First-principles data

WNi₁₂Ge₃ (space group Im3̄m) was studied in DFT-PBEsol, where its mean atomic volume equals 11.1 Å^3/atom.

BaIrSb₂ (space group Cmcm) was studied in DFT-r2SCAN, where its mean atomic volume equals 27.5 Å^3/atom.

Within r²SCAN+U, K₂FeAlO₄ (space group C222₁) is found to have a mean atomic volume of 15.5 Å^3/atom.

Within DFT-HSE06, SrMg₂P₂ (space group P3̄m1) is found to have a mean atomic volume of 23.1 Å^3/atom.